DFT results

- ordered K0.6Na0.4Br (No. 139), in the K3In2Br5 lattice: evGW@r2SCAN computed smallest direct gap 7.239 eV
- Al4CdP4Se (No. 160): DFT-PBEsol computed smallest direct gap 2.108 eV
- SrMgO4 (C2), +1% biaxial strain in the (100) plane: WC computed smallest direct gap 3.197 eV
- C2H4S2 (No. 33), applied [010]–[100] shear of +2.25%: HSE06+D3 (remark: doubtful: the cell may not be fully relaxed) computed smallest direct gap 3.300 eV, E_strained − E_unstrained 0.047 meV/atom